Calculated properties

Al₂Mg₂Se₅ (P3̄m1) by vdW-DF3-opt2 → D_calc 3.94 g/cm3, energy relative to competing phases 21 meV/atom
Zn₂SiTe₄ (I4̄) by vdW-DF3-opt2 → D_calc 5.44 g/cm3, energy relative to competing phases 9 meV/atom
In₂Sc₂Rb₂O₇ (P3̄1m) by r2SCAN meta-GGA → D_calc 5.09 g/cm3, energy relative to competing phases 30 meV/atom, cohesive energy per atom 5.16 eV per atom
MnTi2S6 (P-3m1) by r2SCAN meta-GGA → D_calc 3.18 g/cm3, energy relative to competing phases 1 meV/atom, cohesive energy per atom 4.63 eV per atom
Nb₃B₂ (P3̄m1) by r²SCAN+rVV10 → D_calc 7.22 g/cm3, energy relative to competing phases 294 meV/atom, cohesive energy per atom 7.02 eV per atom, density of states at the Fermi level 0.61 per eV per atom; vs experimental value: Nb3B2 (tetragonal, P4/mbm): density 7.95 g/cm³ (theoretical density from lattice)
Mo₂ScCsO₈ (P3̄m1) by r2SCAN meta-GGA → D_calc 3.47 g/cm3, energy relative to competing phases -27 meV/atom, cohesive energy per atom 5.82 eV per atom
InMgAgTe₃ (Cm) by r²SCAN+rVV10 → D_calc 5.21 g/cm3, energy relative to competing phases 18 meV/atom, cohesive energy per atom 3.07 eV per atom
PbSe2 (P63mc) by HSE06+D3 → D_calc 8.13 g/cm3, energy relative to competing phases 340 meV/atom